Calculated properties

* Cu$_2$AlBS$_4$ (I$\bar{4}$, No. 82): r²SCAN r2SCAN Boltzmann-transport lattice thermal conductivity κ$_l$ along the best-conducting direction at 300 K 8.01 W/m·K, κ$_L$ (avg., isotopically pure, 300 K, r2SCAN-BTE) 7.12 W/m·K, four-phonon contribution to the total scattering rate of heat-carrying phonons at 300 K (BTE, r2SCAN) 10.5 %, mean free path above which phonons carry half of the heat at 300 K (Boltzmann transport, r²SCAN) 176.0 nm, phononic thermal conductivity κ$_{ph}$ parallel to the crystallographic a axis at 300 K from the BTE at the r2SCAN level 6.60 W/m·K, b-axis lattice thermal conductivity at 300 K from the Boltzmann transport equation with r2SCAN 6.60 W/m·K